When solid Co(C13H14) (C13H14 has SMILES c1c[cH-]c(CCCc2ccc[cH-]2)c1) (molecular crystal, space group Pc, 2 formula units per primitive cell) is calculated with rev-vdW-DF2 (remark: this method missed its lab check on differences between like compounds; this functional's sublimation energies depend on the pseudopotentials), the sublimation energy at 0 K without ZPE is 102.6 kJ/mol, the Δ_subH at 298 K (approximated by static Δ_subE − 2RT) is 97.6 kJ/mol, the energy cost of breaking up the lattice into free molecules without geometry relaxation is 103.0 kJ/mol and the molecular relaxation energy (gas-phase minimum minus isolated molecule at its crystal geometry) is -0.4 kJ/mol. When Ga(C4H11N)H3(s) (C4H11N = CC(C)(C)N in SMILES notation) (molecular solid, orthorhombic Pnma, 4 formula units per unit cell) is calculated with PBE0-D4//rev-vdW-DF2 (remark: the same calculation in rev-vdW-DF2 missed its lab check on differences between like compounds), the sublimation energy at 0 K without ZPE is 85.1 kJ/mol, the Δ_subH at 298 K (approximated by static Δ_subE − 2RT) is 80.1 kJ/mol and the static sublimation energy (D4 dispersion term only) is 57.4 kJ/mol.